Q: What does rVV10 give for AsSeCl [#12]?
A: The E_form is -0.47 eV/atom.

Task: estimate the N12 result for Nb on the Ta site in TaW7 [#115] (1 out of 4).
Answer: mean density of states in a window of roughly ±0.4 eV centred on EF 0.530 states/eV per atom

Q: What does r2SCAN meta-GGA give for ZnRu15Si16 [#225]?
A: The mean density of states in a window of roughly ±0.4 eV centred on EF is 0.202 states/eV per atom.

Task: estimate the DFT (PBEsol) result for CaYIr [#216].
Answer: lowest optical phonon frequency at Γ (imaginary shown as negative) 134.0 cm⁻¹

Q: What does HSE06 hybrid DFT give for Ru on the Ta site in double perovskite Sr2AlTaO6 [#225] (1 out of 4) (remark: doubtful)?
A: The computed max. energy gap near EF is 2.884 eV.

Task: estimate the r2SCAN meta-GGA result for TiZr3Pd2 [P4mm].
Answer: volume 19.0 Å³/atom

Task: estimate the HSEsol result for a neutral Zn-on-Pt antisite in Sc4PtZn2Ga [#166] (supercell of 32 atoms).
Answer: mean density of states in a window of roughly ±0.4 eV centred on EF 0.400 states/eV per atom

Task: estimate the HISS result for BeCdSe2 [Pmn21].
Answer: computed energy band gap 2.80 eV

Task: estimate the HSE06 hybrid DFT result for the (010) surface of BiIn3Se6 [P21/m] (4.1 Å film).
Answer: computed direct gap Eg,dir 2.305 eV

Task: estimate the r2SCAN+D3(BJ) result for Sr on the La site (17-fold site) in La3Ru2Zn9 [#12] (1 out of 6).
Answer: substitution energy E_sub 0.97 eV

Q: What does PBEsol+DMFT give for Cr on the W site in WZn6 [#225] (1 out of 4)?
A: The maximum long-time d-shell magnetic moment in the paramagnetic phase is 2.279 Bohr magnetons and the maximum instantaneous local moment of a d shell is 2.762 Bohr magnetons.

Q: What does DFT (PBEsol) give for Mn8Si [#139] (remark: without LO-TO splitting)?
A: The highest phonon wavenumber at q = 0 (without LO–TO splitting) is 352 cm⁻¹.